- TiHfCN (space group #6), under uniaxial strain of -0.8% in the [001] direction: GGA-PBEsol density of states within about 0.4 eV of the Fermi level 0.293 states/eV per atom, energy relative to the unstrained cell 1.157 meV/atom, uniaxial stress, positive in tension -4.058 GPa